Simulation summary

fluorine-terminated silicon (100) in the 2×1 reconstruction (one F at each end of every dimer), one impact of a neutral 25 eV Ar atom, incident along the normal, on a line that passes 1.31 Å from Si 2.5 Å below the top and 0.63 Å from Si 3.9 Å below the top, slab at 0 K by r2SCAN+rVV10 on r2SCAN geometries (remark: not checked against measurements; one trajectory, not a mean) -> lasting energy change (of the relaxed slab holding the Ar and whatever left it, at rest, over the untouched slab and the free projectile) 4.90 eV